Formula  Symmetry  Case  Method  Density of states within about 0.2 eV of the Fermi level [states/eV per atom]
intermetallic Zr3Zn4In2(010)  C2/m, monoclinic  4.4 Å film  HSE  0.784